Calculated properties

| crystal | symmetry | theory | theoretical density [g/cm3] | decomposition energy ΔEd (compound minus competing phases) [meV/atom] | cohesive energy per atom [eV atom⁻¹] |
|---|---|---|---|---|---|
| HfTiV4 | F-43m | r2SCAN | 7.42 | 82 | 4.88 |